{"formula": "In31 Os1 P32", "sg": "P-43m", "xc": "r2SCANh", "calculated band gap [eV]": 0.00}
{"formula": "In1 Sc1 Te3", "sg": "Cmc2_1", "xc": "hybrid DFT (HSE06)", "calculated band gap [eV]": 1.06}
{"formula": "YZn8Sc15O32", "sg": "R-3m", "xc": "hybrid DFT (HSE06)", "calculated band gap [eV]": 4.85}
{"formula": "Ga3 In1 Sb4", "sg": "P-43m", "xc": "HSE06+D3", "calculated band gap [eV]": 0.72, "lab value": "Ga0.75In0.25Sb (alloy, F-43m): band gap 0.5 eV (polycrystal, 300 K, electrical and optical)"}
{"formula": "Al1 Cu2 In1 Te4", "sg": "I-4", "xc": "HSEsol", "calculated band gap [eV]": 1.58}
{"formula": "scandium orthoaluminate perovskite", "sg": "Pnma", "xc": "DD-RSH-CAM", "calculated band gap [eV]": 8.24}
{"formula": "Mn3 O8 Zn2", "sg": "P6_3mc", "xc": "hybrid DFT (HSE06)", "calculated band gap [eV]": 2.98}
{"formula": "MgB2O4", "sg": "Pbcn", "xc": "hybrid DFT (HSE06)", "calculated band gap [eV]": 7.04}
{"formula": "Al1 B3 Ca1 O7", "sg": "Cmme", "xc": "hybrid DFT (HSE06)", "calculated band gap [eV]": 7.26}
{"formula": "Ag2 S3", "sg": "Fdd2", "xc": "hybrid DFT (HSE06)", "calculated band gap [eV]": 1.72}
{"formula": "Cu12 Ir1 O16 P3", "sg": "P1", "xc": "hybrid DFT (HSE06)", "remark": "without spin-orbit coupling", "calculated band gap [eV]": 0.06}
{"formula": "Na2BaSi4", "sg": "Ima2", "xc": "DFT (r2SCAN)", "calculated band gap [eV]": 1.30}
{"formula": "Al1 Ge1 Te3", "sg": "P-31m", "xc": "hybrid DFT (HSE06)", "calculated band gap [eV]": 1.70}
{"formula": "Na12Cd7In", "sg": "R-3", "xc": "r2SCAN+rVV10", "calculated band gap [eV]": 0.00}
{"formula": "Ba7 O48 Ta16 Zn1", "sg": "Cm", "xc": "B3LYP", "calculated band gap [eV]": 5.77}
{"formula": "In1 Li1 Mg2 Te4", "sg": "I-42m", "xc": "hybrid DFT (HSE06)", "calculated band gap [eV]": 2.65}
{"formula": "Ag6SnO4(SO4)", "sg": "I41/amd", "xc": "DFT (r2SCAN)", "calculated band gap [eV]": 0.00}
{"formula": "Pt1 Se3 Y4", "sg": "I4/mmm", "xc": "hybrid DFT (HSE06)", "calculated band gap [eV]": 0.00}
{"formula": "Ga2 Ge1 S1", "sg": "I-42d", "xc": "hybrid DFT (HSE06)", "calculated band gap [eV]": 1.65}
{"formula": "As1 Bi7 O48 Ru16", "sg": "Cm", "xc": "hybrid DFT (HSE06)", "calculated band gap [eV]": 0.66}
{"formula": "Ge3 Hf5", "sg": "I4/mcm", "xc": "DFT (r2SCAN)", "calculated band gap [eV]": 0.00, "lab value": "Ge3 Hf5 (P63/mcm): band gap 0 eV (metallic, no gap)"}
{"formula": "MgZnSnO4", "sg": "Imma", "xc": "an optimally tuned hybrid with spin-orbit coupling", "calculated band gap [eV]": 4.96}
{"formula": "K2BaMg(PO4)2", "sg": "P-3m1", "xc": "hybrid DFT (HSE06)", "calculated band gap [eV]": 7.23}
{"formula": "strontium dialuminate (SrAl4O7)", "sg": "C2/c", "xc": "hybrid DFT (HSE06)", "calculated band gap [eV]": 5.59, "lab value": "SrAl4O7 (C2/c): optical gap 5.11 eV (powder, doped with 15% Dy3+, combustion synthesis, UV absorption)"}